Calculated properties

r2SCAN+rVV10 predicts that an isolated slab with 5 metal-atom layers built from bulk P21/c HfO2 in the (-111) orientation (adsorbate density 6 H2O/44 Å² on each face) (remark: this method missed its lab check) has a surface energy per unit area (mean of both faces, relative to the crystal and free H2O at 0 K) of -0.94 J/m² and a mean H2O uptake energy per molecule, relative to the adsorbate-free film (negative if downhill) of -1.109 eV.
LDA on r2SCAN+rVV10 geometries predicts that a free-standing (101) film of 5 cation layers cut from tetragonal (P42/nmc) Hf0.5Zr0.5O2 (indexed on a 3.6 × 3.6 × 5.2 Å cell, Hf and Zr in alternate planes, with 4 HF taken up on each face per 45 Å² cell) (remark: not checked against measurements; it may have no barrier to the lower form; only metastable) has a surface energy per unit area (mean of both faces, relative to the crystal and free HF at 0 K) of -1.15 J/m², an energy above the monoclinic bulk (space group P21/c), with HF referenced to the free molecule at 0 K of -238.8 meV per cation and a mean HF uptake energy per molecule, relative to the adsorbate-free film (negative if downhill) of -1.824 eV.
r2SCAN on r2SCAN+rVV10 geometries predicts that an isolated slab with 3 metal-atom layers built from bulk P21/c ZrO2 in the (-111) orientation (lateral cell dimensions optimized, as-cut areas used, no adsorbates) (remark: not checked against measurements) has a surface energy per unit area (mean of both faces) of 1.11 J/m², an E_rel (reference: bulk monoclinic P21/c) of 510.7 meV per cation and an abs. face-to-face vacuum-level offset of 0.00 eV.